Compound & Symmetry & Method & Result \\
\hline
RbLi4GaO4 & C2221 & HSE06 & calculated direct gap E$_g$^dir 5.50 eV \\
elpasolite Cs$_2$KEuF$_6$ & - & r2SCAN & E$_{form}$ -3.38 eV per atom \\
monoclinic WRu$_2$B & C2/m & r2SCAN & magnetization M 0.00 μ_B/atom \\
rhombohedral Hf$_4$As$_2$Te$_3$ & R3m & r2SCAN+rVV10 & mean atomic volume 23.9 Å3/atom \\